Formula	Space group	Case	Method	Remark	Result
monoclinic gallia	-	substitutional cobalt impurity at the gallium site, on the Ga site with 6 O neighbours at a mean 2.00 Å, net spin 1 μB at charge +1 and 0 μB at charge 0	HSE06	the spin is unsure; the host also self-traps holes; such energies were too low in their lab check	vertical photoluminescence energy for hole capture at charge 0 0.27 eV; E_opt (vertical), hole photoionization to the valence band from charge +1 1.66 eV
hexagonal lanthanum(III) oxide	-	substitutional carbon impurity at the oxygen site, net spin 0 μB at charge +4 and 1 μB at charge +3, in a metastable form at charge +3	HSE06	it has rearranged away from the named sites; one charge is never the lowest (negative U); an unsure charge correction; the host also self-traps holes; such energies were too low in their lab check	vertical photoluminescence energy for hole capture at charge +3 1.91 eV; E_opt (vertical), hole photoionization to the valence band from charge +4 4.66 eV
HfZrO4 (HZO)	Pc	nitrogen in an interstitial position, net spin 1 μB at charge +2 and 0 μB at charge +1, in a metastable form at charge +1	HISS	such values missed their lab check	vertical emission energy for radiative electron capture at charge state +2 2.44 eV; vertical photoionization energy for electron emission from charge state +1 6.03 eV
beta-silicon nitride	-	vacancy–hafnium defect pair (V_N–Hf_Si), on the N site with 3 Si neighbours at a mean 1.73 Å, net spin 1 μB at charge 0 and 0 μB at charge -1	DD-r2SCAN	such values missed their lab check	vertical emission energy for radiative electron capture at charge state 0 2.62 eV; vertical photoionization energy for electron emission from charge state -1 4.21 eV; vertical photoluminescence energy for hole capture at charge -1 2.74 eV; E_opt (vertical), hole photoionization to the valence band from charge 0 4.33 eV